Simulation summary

- monoclinic Al4 Ga2 N3 P3 (No. 8): PBEsol+D3 computed energy gap 0.2 eV